{"formula": "ordered Si0.5Ge0.5S2", "sg": "P-3m1, No. 164", "xc": "r2SCAN+rVV10", "volume per atom [A^3/atom]": 19.0}
{"formula": "copper gallium titanium oxide CuGaTi2O6", "sg": "R3, No. 146", "case": "-3.6% biaxial strain in the (10-10) plane", "xc": "MACE-MPA-0 (machine-learned potential)", "volume per atom [A^3/atom]": 10.2}
{"formula": "nickel silver copper germanide NiAgCu12Ge2", "sg": "Imm2, No. 44", "case": "-3.6% biaxial strain in the (001) plane", "xc": "DFT-r2SCAN", "volume per atom [A^3/atom]": 11.8}
{"formula": "Ga3P4Sb", "sg": "P3m1, No. 156", "xc": "mBEEF", "volume per atom [A^3/atom]": 22.9}
{"formula": "C2Sn2TiZr3", "sg": "P3m1, No. 156", "case": "+3.6% uniaxial strain along [11-20]", "xc": "PET-OMAD-S (machine-learned potential)", "volume per atom [A^3/atom]": 17.1}
{"formula": "CSi4Sn3", "sg": "Pmm2, No. 25", "case": "+1% biaxial strain in the (001) plane", "xc": "PET-MAD-S 1.6 (machine-learned potential)", "volume per atom [A^3/atom]": 22.2}
{"formula": "carbon bisulfide", "sg": "Pbcn, No. 60", "case": "at 2 GPa", "xc": "DFT (LDA)", "volume per atom [A^3/atom]": 19.4}
{"formula": "Cu3FS3Te", "sg": "R3m, No. 160", "xc": "DFT-PBEsol", "volume per atom [A^3/atom]": 18.0}